Simulation summary

crystal  case  functional  remark  nitrogen-14 hyperfine interaction tensor eigenvalue closest to zero [MHz]  principal component of A(¹⁴N) with the second-largest magnitude [MHz]  ¹⁴N HFC tensor principal value of greatest magnitude [MHz]  core-polarization contribution to the ¹⁴N isotropic hyperfine coupling constant [MHz]
wurtzite aluminum nitride  O on the N site next to Zr on the Al site, charge -1, spin 1/2, about Cs symmetry, nucleus: N with 4 Al at 1.89 to 1.92 Å, 3.51 Å from the atom with the most spin, mean of 2 alike  HSE06  -  8.16  8.21  10.3  -0.46
zinc-blende boron nitride  C on the N site next to a missing B atom, charge 0, spin 1, about C3v symmetry, nucleus: N with 4 B at 1.56 to 1.58 Å, 2.46 Å from the atom with the most spin, mean of 6 alike  HSE06  -  1.94  1.96  5.57  -1.09
α-gallium nitride  F on the N site next to P on the N site, charge +1, spin 1/2, about C1 symmetry, nucleus: N with 4 Ga at 1.92 to 1.96 Å, 3.43 Å from the atom with the most spin, mean of 2 alike  HSE06  this charge is never the stable one  16.2  16.3  24.7  -2.51
rock-salt magnesium oxide  B on the Mg site next to N on the O site, charge -1, spin 1/2, about Cs symmetry, nucleus: N with 1 B at 1.42 Å and 5 Mg at 2.09 to 2.21 Å, part of the defect, 1.42 Å from the atom with the most spin  HSE06  this charge is never the stable one  18.8  20.9  29.4  -1.64